Simulation summary

In experiments on AlP (F-43m), the density is 2.424 g/cm³ (zincblende, calculated from crystal structure) and a = 5.464 Å. PBEsol gives B3 AlP a density of 2.353 g/cm³, a mean distance to the nearest neighbour of 2.368 Å, a lattice constant a of 5.469 Å and a mean distance from the P site to its 4 nearest neighbours of 2.368 Å.

PBEsol gives cubic Lu$_{3}$PbC [Pm$\bar{3}$m] a density of 11.76 g/cm³, a mean distance to the nearest neighbour of 2.555 Å, a lattice constant a of 4.718 Å and a mean distance from the Lu site to its 2 nearest neighbours of 2.359 Å.

PBEsol gives tetragonal TaRhAl$_{2}$ [P4/mmm] a density of 9.367 g/cm³, a mean distance to the nearest neighbour of 2.750 Å, a lattice constant a of 3.962 Å, a lattice constant c of 3.816 Å and a mean distance from the Al site to its 12 nearest neighbours of 2.767 Å.

When TiN (Fm-3m) is measured, the density is 5.39 g/cm³ (B1, 298 K, composition about TiN0.97) and a = 4.24 Å (fcc, bulk). PBEsol predicts that rock-salt TiN [Fm-3m] has a density of 5.522 g/cm³, a mean distance to the nearest neighbour of 2.103 Å, a lattice constant a of 4.206 Å and a mean distance from the Ti site to its 6 nearest neighbours of 2.103 Å.

When SrB6 (Pm-3m) is measured, the density is 3.39 g/cm³ (288 K) and a = 4.198 Å (CaB6 type, 300 K, X-ray diffraction). PBEsol predicts that cubic SrB$_{6}$ [Pm$\bar{3}$m] has a density of 3.485 g/cm³, a mean distance to the nearest neighbour of 1.887 Å, a lattice constant a of 4.173 Å and a mean distance from the Sr site to its 24 nearest neighbours of 3.069 Å.

PBEsol gives tetragonal Ru$_{2}$Al$_{3}$ [I4/mmm] a density of 6.981 g/cm³, a mean distance to the nearest neighbour of 2.536 Å, a lattice constant a of 3.075 Å, a lattice constant c of 14.25 Å and a mean distance from the Ru site to its 10 nearest neighbours of 2.649 Å.

PBEsol predicts that trigonal Ru$_{2}$CuNi [P3m1] has a density of 10.89 g/cm³, a mean distance to the nearest neighbour of 2.516 Å, a lattice constant a of 2.641 Å, a lattice constant c of 8.190 Å and a mean distance from the Cu site to its 12 nearest neighbours of 2.602 Å.

Measurements on WTe2 (Pmn21) find a density of 9.43 g/cm³. rev-vdW-DF2 gives rhombohedral WTe$_{2}$ [R3m] a density of 9.406 g/cm³, a mean distance to the nearest neighbour of 2.743 Å, a lattice constant a of 3.555 Å, a lattice constant c of 21.24 Å and a mean distance from the Te site to its 3 nearest neighbours of 2.743 Å.